Simulation summary

DFT (LDA) run on ZnPS3, Ag-for-Zn substitution (Ag_Zn) in a sheet, 1 out of 6 finished: computed largest gap near E_F = 2.175 eV, computed energy of the lowest unoccupied state relative to the highest occupied state = 0.000 eV
DFT (PBEsol) run on V2Ti3N4 (001) [C2/m, No. 12], d_slab = 18.6 Å finished: N(E) within ~0.2 eV of E_F = 0.542 states/eV per atom
DFT (r2SCAN) run on AuAsO4 (100) [I-4, No. 82], d_slab = 12.1 Å finished: computed band-gap energy = 2.03 eV
DFT (LDA) run on 1T-Ta2CS2 [P-3m1], sheet, 2 layers finished: electron work function = 5.61 eV
TASK run on PdCa2H4 [I4/mmm, No. 139] finished: computed largest gap near E_F = 0.794 eV, computed energy of the lowest unoccupied state relative to the highest occupied state = 0.794 eV
DFT (PBEsol) run on Cd7HgS2Se6 [P3m1], neutral S vacancy (next to 4 Cd), 32-atom cell finished: computed largest gap near E_F = 1.040 eV, computed energy of the lowest unoccupied state relative to the highest occupied state = 1.040 eV
hybrid DFT (HSE06) run on CuLuO2 (11-20) [R-3m, No. 166], d_slab = 3.4 Å finished: EA = 2.17 eV
PET-OMat-S (machine-learned potential) run on SnHfNb2S8 [P2/m], neutral Sn-on-Nb antisite (site 1 of 2), 24-atom cell, from the pure elements (remark: doubtful: it includes the strain energy of another functional's geometry) finished: formation energy E_f = 2.06 eV